rev-vdW-DF2//r2SCAN+rVV10 run on (110)-oriented silicon in which every top surface atom carries one H atom, etch step (*Si)(*SiH)2SiH + HBr(g) → (*Si)(*SiH)2SiBr + H2(g) (HBr replacing H), 1.25 nm² cell (remark: not checked against measurements) finished: adsorption energy before reaction (negative if bound) = -0.15 eV, reaction energy (from the separated reactants to the separated products) = -0.92 eV, reaction energy (from the separated reactants to the adsorbed products, before desorption) = -0.17 eV
HSE06-D3(BJ)//r2SCAN+rVV10 run on α-cristobalite SiO2(101) surface with a single-silanol density of 4.9 nm⁻², reaction O-InMe2* + O3 → O-InMe(CH2-OOOH)* (oxidant's insertion; following O-H* + InMe3 → O-InMe2* + CH4; the grafted In is bonded to one O and one OH of the surface), 1.63 nm² cell (remark: not checked against measurements; an electron probably moves on adsorption; the surface has already gained unpaired spins) finished: adsorption energy before reaction (negative if bound) = -0.44 eV